With RPBE on r²SCAN geometries, we obtain for vacancy-mediated migration of Rh in WC in P-6m2, no. 187 (on C's site, paired with a vacancy of C) (remark: not checked against measurements; the host rearranges differently round the pair and the lone vacancy) an impurity–vacancy binding energy (positive if attractive) of 1.11 eV.

With r²SCAN on HSE06 geometries, we obtain for Li_Ga–V_O in monoclinic Ga₂O₃ (charge +1, spin 1/2, on the Ga site with 4 O at a mean 1.84 Å and the O site with 3 Ga at a mean 1.91 Å, about C1 symmetry, nucleus: Ga with 4 O at 1.83 to 1.89 Å, 1.89 Å from the atom with the most spin) (remark: the isotropic part lacks core polarization; in a test radical the isotropic part was over 25% off the all-electron value) a ⁶⁹Ga isotropic hyperfine coupling of -76.7 MHz and a ⁶⁹Ga anisotropic hyperfine parameter b (A∥ = a + 2b) of 1.46 MHz.

Calculations on Cd_Hf in ordered Hf₀.₅Zr₀.₅O₂ in Cmmm, no. 65 (in the growth that favours it most, with chemical potentials relative to the elements of -1.42 eV for Cd and -9.21 eV for Hf) with r²SCAN with HSE06 band edges + a polaron self-interaction correction (remark: the host itself is unstable; the chemical potentials are unsure; not checked against measurements) yield a formation energy in the -1 charge state with the Fermi level at the valence band maximum of 4.42 eV.

With r²SCAN+rVV10, we obtain for Zn-substituted wurtzite BeO (8.33% cation-site substitution) (stress-free, one quasi-random Be44Zn4O48 cell, uniform polarization reversal through the layered hexagonal structure) (remark: this method missed its lab check; real films switch at far lower fields) an intrinsic coercive field from the maximum slope of the switching path, forward of 48.1 MV/cm and a theoretical intrinsic coercivity from the steepest slope of the polarization-reversal path, backward of 48.1 MV/cm.

Calculations on the reaction Ir(MeCp)(cod)* → Ir(cyclo[CCH2CH2CHCHCH2CH2CH])(MeCp)* + H* on Ir(211) precovered with 7.7 CO per nm² (1.82 nm² cell, cod: 1,5-cyclooctadiene) with harmonic transition-state theory on r²SCAN+rVV10//rev-vdW-DF2 (remark: the same calculation in rev-vdW-DF2 missed its lab check on clean surfaces' barriers; may be too fast, as any rise to the separated fragments isn't counted) yield a lg(k_fwd/s⁻¹) at 200 °C of 3.2, a lg(k_fwd/s⁻¹) at 300 °C of 4.5, a lg(k_fwd/s⁻¹) at 400 °C of 5.4 and a log10(reaction probability per collision from the gas) at 300 °C, site blocking by the layer ignored of 0.0.

Calculations on the reaction Si-H* + Ti(OMe)4 → Si-Ti(OMe)3* + MeOH (ligand exchange on a hydrogen-ended surface) on H-saturated Si(100)-2×1 (two H per dimer, one on each Si) (1.18 nm² cell) with transition-state theory on r²SCAN+rVV10 (remark: not checked against measurements) yield a base-10 logarithm of the forward reaction rate constant (s⁻¹) from the adsorbed complex at 100 °C of -3.7, a base-10 logarithm of the forward reaction rate constant (s⁻¹) from the adsorbed complex at 200 °C of -0.2, a base-10 logarithm of the forward reaction rate constant (s⁻¹) from the adsorbed complex at 300 °C of 2.0 and a base-10 logarithm of the forward reaction rate constant (s⁻¹) from the adsorbed complex at 400 °C of 3.6.

Calculations on the V_Ta–S complex in Ta₂N in P-31m, no. 162 (S next to 5 Ta and 1 N, host N displaced off the lattice sites, including the vacancy's formation, S taken from S2 gas, removed Ta referred to the pure element) with r²SCAN+rVV10 on rescaled r²SCAN geometries (remark: not checked against measurements) yield a dissolution energy neglecting zero-point vibrations of 1.64 eV and a heat of solution with the ZPE correction calculated in r2SCAN of 1.68 eV.

Calculations on an O vacancy near the interface of HfO2/SiO2 on Si(001) (model 2) (4.6 Å into the amorphous HfO2 from interface 3, the second interface of SiO2 with HfO2, at a site bonded to 3 Hf) with TASK (remark: one site in one model; one charge is only metastable; the glass itself may hold the carrier; a lower structure may be missing; the same calculation in HSE06 missed its lab check) yield a trap energy ET − EV for the +2/0 transition, referenced to the Si valence band of 1.39 eV.